Simulation summary

SrPb2Bi (P4/mmm), biaxial ε_∥ = +0.8%, (110) plane / DFT-r2SCAN (remark: doubtful) / density of states within about 0.2 eV of the Fermi level 0.567 states/eV per atom
LaAuCuGa (R3m) / vdW-DF2 / density of states within about 0.2 eV of the Fermi level 0.724 states/eV per atom / mean Fermi velocity 3.752 10⁵ m/s
Zr3TeSe5 (P31m), fixed Ti3TeSe5 cell / DFT-r2SCAN / density of states within about 0.2 eV of the Fermi level 0.187 states/eV per atom
Ag2GaAl2 (P-3m1), fixed Pd2GaAl2 cell / DFT-HSE06 / density of states within about 0.2 eV of the Fermi level 0.241 states/eV per atom
Al3Ge (Pm-3m) / WC / density of states within about 0.2 eV of the Fermi level 0.434 states/eV per atom
Ga5Si (P-62m), fixed Al5Si cell / WC / density of states within about 0.2 eV of the Fermi level 0.391 states/eV per atom
TaPd2Cu (I4/mmm) / DFT-r2SCAN / density of states within about 0.2 eV of the Fermi level 0.490 states/eV per atom / mean Fermi velocity 2.735 10⁵ m/s / Drude plasma energy (mean over directions) 2.910 eV / Drude plasma energy (in the basal plane) 3.132 eV / resistivity times mean free path, ρλ (mean over directions) 23.29 10⁻¹⁶ Ω m² / resistivity times mean free path, ρλ (in the basal plane) 22.39 10⁻¹⁶ Ω m²
HfMo2VC4 (I4/mmm) / TM / density of states within about 0.2 eV of the Fermi level 0.530 states/eV per atom